Calculations on a neutral H interstitial in Hf3SSe5 [P3m1] (36-atom cell) with r2SCAN+D3(BJ) yield a maximum host-atom displacement of 0.112 angstrom.
Calculations on neutral interstitial Se in 1T-Se2Sn [P-3m1] (27-atom cell) with PBE+D3(BJ) yield a maximum host-atom displacement of 0.698 angstrom.
Calculations on neutral interstitial K in KO3Ta [Pm-3m] (40-atom cell) with PBE yield a maximum host-atom displacement of 0.497 angstrom.
With PBEsol, we obtain for neutral interstitial Se in Cu3ScSe3 [R-3] (28-atom cell) a maximum host-atom displacement of 1.412 angstrom.
Calculations on a neutral O interstitial defect in AlB2-type B2Y [P6/mmm] (24-atom cell) with r2SCAN yield a maximum host-atom displacement of 0.427 angstrom.
With PBEsol, we obtain for a neutral O interstitial defect in cubic PSn (32-atom cell) a maximum host-atom displacement of 0.670 angstrom.
Calculations on a neutral Al interstitial in YGa4AlN6 [Cm] (36-atom cell) with r2SCAN yield a maximum host-atom displacement of 0.439 angstrom.
With PBEsol, we obtain for neutral interstitial O in ordered Sn0.5Si0.5O2 [Cmmm] (24-atom cell) a maximum host-atom displacement of 0.711 angstrom.
With PBEsol, we obtain for a neutral Al interstitial in GaAlN2 [P3m1] (under +1.6% of biaxial strain in the (0001) plane, 32-atom cell) a maximum host-atom displacement of 0.779 angstrom.
With PBE+D3(BJ), we obtain for a neutral O interstitial in HfPt2Se6 [P-3m1] (36-atom cell) a maximum host-atom displacement of 1.049 angstrom.
With PBEsol, we obtain for a neutral H interstitial in rutile TiO2 [P42/mnm] (24-atom cell) a maximum host-atom displacement of 0.260 angstrom.
With rVV10, we obtain for a neutral H interstitial defect in graphite (C) [P63/mmc] (36-atom cell) a maximum host-atom displacement of 0.292 angstrom.
With PBEsol, we obtain for neutral interstitial Mg in Mg2O4Si [Pbam] (28-atom cell) a maximum host-atom displacement of 0.835 angstrom.
Calculations on a neutral Si vacancy in Zr2CSi [Pmc21] (32-atom cell) with PBEsol yield a maximum host-atom displacement of 0.182 angstrom.
With PBE, we obtain for neutral interstitial Mg in h-BN-type MgO (32-atom cell) a maximum host-atom displacement of 0.200 angstrom.
Calculations on a neutral H interstitial defect in As3B2Ga [P3m1] (24-atom cell) with PBEsol yield a maximum host-atom displacement of 0.423 angstrom.
Calculations on neutral interstitial Se in ordered MoS1.5Se0.5 [P3m1] (24-atom cell) with PBE+D3(BJ) yield a maximum host-atom displacement of 0.985 angstrom.
Calculations on a neutral N vacancy (next to 2 Si) in ordered Sn1.5Si1.5N4 [P-6] (28-atom cell) with r2SCAN (remark: doubtful: the cell's symmetry or starting geometry may have kept it from a lower structure) yield a maximum host-atom displacement of 0.520 angstrom.
Calculations on a neutral B interstitial in BN [Cmc21] (under +1% of biaxial strain in the (11-20) plane, 32-atom cell) with PBEsol yield a maximum host-atom displacement of 0.732 angstrom.
Calculations on a neutral C interstitial defect in V [Im-3m] (32-atom cell) with PBE yield a maximum host-atom displacement of 0.425 angstrom.
Calculations on a neutral H interstitial defect in ordered Cs0.5K0.5Ag2Cl2I0.5Br0.5 [Pm] (24-atom cell) with PBEsol yield a maximum host-atom displacement of 1.900 angstrom.
With PBE, we obtain for neutral interstitial I in ITl [I4/mmm] (under +1% of biaxial strain in the (001) plane, 32-atom cell) a maximum host-atom displacement of 0.600 angstrom.
Calculations on a neutral N interstitial defect in face-centered cubic Ru (27-atom cell) with PBEsol yield a maximum host-atom displacement of 0.102 angstrom.
Calculations on a neutral As vacancy (next to 1 B) in As3BIn2 [P3m1] (under +3% of biaxial strain in the (0001) plane (on the ordered crystal's own axes), 24-atom cell) with PBE yield a maximum host-atom displacement of 0.522 angstrom.